DFT results

tetragonal RbLi(NO3)2 (P-42_1m)
functional: GW (G0W0@r2SCAN)
theoretical band gap: 8.58 eV

orthorhombic Ni2HfO3(O2) (Pnnm)
functional: hybrid DFT (HSE06)
theoretical band gap: 4.30 eV

orthorhombic Ni2Th7N5 (Cmmm)
functional: DFT (r2SCAN)
theoretical band gap: 0.00 eV

monoclinic Sc2WO5 (C2/m)
functional: DFT (r2SCAN)
theoretical band gap: 0.71 eV

monoclinic BiAl2O5 (P2_1)
functional: r2SCAN+rVV10
theoretical band gap: 1.23 eV

trigonal CsFeMoO5 (P3_1)
functional: DFT (r2SCAN)
theoretical band gap: 2.51 eV

In2VTe4 (P-3m1)
functional: hybrid DFT (HSE06)
theoretical band gap: 1.13 eV

trigonal Mg2In2S5 (P-3m1)
functional: r2SCAN+rVV10
theoretical band gap: 1.64 eV